CaSiO3-walstromite, point defect N_O, lattice site 2i, frac. coords [0.45, 0.69, 0.86] / HSE06 / (2+/+) defect level above the top of the valence band 0.72 eV / (2+/+) defect level below the bottom of the conduction band 5.88 eV / (+/0) defect level above the top of the valence band 1.62 eV / (+/0) defect level below the bottom of the conduction band 4.98 eV / (0/-) defect level above the top of the valence band 2.48 eV / (0/-) defect level below the bottom of the conduction band 4.12 eV
Li2ZnSnSe4 [Pc], Zn on Sn's site / HSE06 / (0/2-) defect level above the top of the valence band 1.29 eV / (0/2-) defect level below the bottom of the conduction band 1.28 eV
ZrF4 [P21/c], O on F's site, site 4e at 0.01 0.04 0.71 / r²SCAN with HSE06 band edges / (2+/+) defect level above the top of the valence band 1.02 eV / (2+/+) defect level below the bottom of the conduction band 6.82 eV / (+/0) defect level above the top of the valence band 1.94 eV / (+/0) defect level below the bottom of the conduction band 5.90 eV / (0/-) defect level above the top of the valence band 3.53 eV / (0/-) defect level below the bottom of the conduction band 4.31 eV
ZrS3 [Cmcm], (170) surface, ending in S over S, S, Zr, S and Zr / r²SCAN+rVV10 / surface energy σ 0.3 J m⁻²